Cu at the Σ7 (0001) twist grain boundary in hcp Ru, substituting for Ru, 2.26 solute atoms per nm² by r2SCAN (remark: the solute changed the boundary's structure) => shortest Cu-Ru contact 2.46 Å, Q_Bader of solute Cu 0.05 e, change in grain boundary normal expansion with respect to the clean boundary 0.00 Å